Calculated properties

crystal & space group & method & remark & result \\
\hline
C₉H₁₂LiNO₃ & P1̄ & r2SCAN+rVV10 & - & gap slope with pressure -64.5 meV/GPa; calculated gap slope with log volume 0.73 eV; calculated least direct gap slope with log volume 0.81 eV; hydrostatic bulk modulus 11.4 GPa \\
Mn$_{2}$SrS$_{4}$ & #43 & r²SCAN & - & elastic constant (C44) 15.7 GPa; elastic constant (C55) 22.8 GPa; elastic constant (C66) 28.9 GPa \\
Ba3Au4Zn2Al2 & P-3m1 & r²SCAN & - & absorption of a small sphere in water (400 to 700 nm) 25 μm²/μm³; absorption of a small sphere in water (700 to 1350 nm) 6.7 μm²/μm³ \\
Ag$_{3}$TlNa$_{2}$Cl$_{6}$ & #12 & r2SCAN + spin-orbit coupling & - & valence spin splitting 0.00 meV; valence spin splitting coefficient α 0.00 eV Å; conduction spin splitting 0.00 meV; conduction spin splitting coefficient α 0.00 eV Å \\
VPd6Cu5 & Cmmm & r²SCAN & - & nearest neighbours (V–Pd) 2.60 Å; nearest neighbours (Pd–Cu) 2.61 Å \\
SrMnGe3 & P63/mmc & r²SCAN & - & net magnetic moment 0.5 μB per atom \\
Al$_{4}$Pr$_{3}$Si$_{6}$ & #164 & r²SCAN & metallic, and in good metals electrons carry most of the heat & bulk over shear modulus 1.83; longitudinal sound speed 5.77 km/s; transverse sound speed 3.25 km/s; mean sound speed 3.61 km/s; Debye temperature 389 K; minimum lattice thermal conductivity 0.89 W/(m K) \\
Ru$_{2}$Y$_{2}$Si & #15 & r²SCAN & - & interband ε2 (3 eV) 17; interband ε2 (5 eV) 7.4 \\